Crystal  Space group  Case  Theory  Small-strain constrained modulus [GPa]
cobalt metal  P63/mmc  uniaxial strain ε_zz, z ⊥ (0001), ε_xx = ε_yy = ε_xy = 0  DFT-PBEsol  471